formula & functional & result \\
\hline
Sc-substituted Al$_3$Ta(110) (Al-terminated, one Al → Sc, site depth 5.3 Å) & rev-vdW-DF2 & Sc z-coordinate relative to the top atoms of the clean slab (positive towards vacuum) -5.28 Å; shift of Sc from its lattice site 0.06 Å; shortest Sc–Al distance 2.76 Å; shortest Sc–Ta distance 2.89 Å; partial charge on Sc from Bader analysis 1.18 e; maximum displacement of the host atoms 0.12 Å \\
Sc substituting for one Co atom at a depth of 3.0 Å in Co/Si-terminated CoSi(100) & rev-vdW-DF2 & Sc z-coordinate relative to the top atoms of the clean slab (positive towards vacuum) -2.62 Å; shift of Sc from its lattice site 0.45 Å; shortest Sc–Co distance 2.50 Å; shortest Sc–Si distance 2.52 Å; partial charge on Sc from Bader analysis 1.30 e; maximum displacement of the host atoms 0.75 Å \\